Computed values

crystal, symmetry, system, method, result
CuIn₂PSe₂, I4̄m2, "substitutional Cd impurity at the Cu site (Cd_{Cu}), 1 in 5", r²SCAN, unit-cell parameter a 4.198 angstrom; length of lattice vector c 17.58 angstrom; average distance from the impurity site to the 4 nearest atoms 2.659 angstrom; atomic volume change ΔΩ/Ω0 3.340 %
LiMnZrS4, Imma, -, r²SCAN, unit-cell parameter a 7.417 angstrom; unit-cell parameter b 7.523 angstrom; length of lattice vector c 10.10 angstrom; calculated density 3.317 g/cm3; mean nearest-neighbor separation 2.423 angstrom; mean bond length at the Li site for 4-fold coordination 2.402 angstrom
MnFe₃Ni₂, P4mm, "substitutional Pt impurity at the Ni site (Pt_{Ni}) (next to 6 Fe, 4 Mn and 4 Ni), 12.5% Pt", PBEsol, unit-cell parameter a 2.830 angstrom; length of lattice vector c 8.651 angstrom; average distance from the impurity site to the 14 nearest atoms 2.676 angstrom; atomic volume change ΔΩ/Ω0 1.947 %
PdSeO₃, -, "substitutional P impurity at the O site (P_{O}) (3-fold site) in a sheet, 1 in 18", r²SCAN, unit-cell parameter a 6.481 angstrom; unit-cell parameter b 7.221 angstrom; height difference Δz between the highest and lowest atoms 5.682 angstrom; average distance from the impurity site to the 3 nearest atoms 1.972 angstrom; relative variation of the area per atom -0.544 %
CsTlIn₂I₄, P2/m, "substitutional Ba impurity at the Cs site (Ba_{Cs}), 1 in 4", r²SCAN, unit-cell parameter a 8.703 angstrom; unit-cell parameter b 5.185 angstrom; length of lattice vector c 8.799 angstrom; average distance from the impurity site to the 6 nearest atoms 3.464 angstrom; atomic volume change ΔΩ/Ω0 -0.881 %
Hf₃Ti₇Ga₃Sb₃, P6̄2m, "substitutional In impurity at the Sb site (In_{Sb}), 1 in 6", r²SCAN, unit-cell parameter a 7.962 angstrom; length of lattice vector c 5.363 angstrom; average distance from the impurity site to the 11 nearest atoms 2.898 angstrom; atomic volume change ΔΩ/Ω0 0.211 %
Y5Ru2O12, C2/m, "Rh substituting for Ru, 1 in 4", HSE06, unit-cell parameter a 12.28 angstrom; unit-cell parameter b 5.787 angstrom; length of lattice vector c 7.277 angstrom; average distance from the impurity site to the 6 nearest atoms 1.976 angstrom; atomic volume change ΔΩ/Ω0 0.045 %
B8 MgTe, -, "substitutional P impurity at the Te site (P_{Te}), 1 in 24", r²SCAN, unit-cell parameter a 4.189 angstrom; length of lattice vector c 6.850 angstrom; average distance from the impurity site to the 6 nearest atoms 2.658 angstrom; atomic volume change ΔΩ/Ω0 -1.130 %